Computed values

OH-terminated α-cristobalite SiO₂(101) with 4.9 single Si-OH groups per nm², band of the bend of OH bonded to Ru and Si (one mode per cell) at the reacting site after the step O-Ru(C5H5)* + H2O → O-Ru(OH)* + CpH (earlier: RuCp2 binds at O-H and loses Cp as CpH), simulation cell of 1.6 nm² by r2SCAN+rVV10 (remark: not checked against measurements; the product may have lower forms) → infrared intensity (per cell, field normal to the surface) 30 km/mol